r2SCAN meta-GGA run on W on Ga's site with added H near the interface of amorphous Al2O3 on β-Ga2O3(-201), at a depth of 0.3 Å inside the β-Ga2O3, measured from interface 1 (remark: one site in one model; the passivant doesn't stay bonded at the defect; not checked against measurements) finished: binding energy (positive if bound) relative to interstitial H 4.3 Å into the β-Ga2O3 (Fermi level at the VBM of β-Ga2O3) = -0.22 eV, binding energy (positive if bound) relative to interstitial H 4.3 Å into the β-Ga2O3 (Fermi level at mid-gap of β-Ga2O3) = -0.22 eV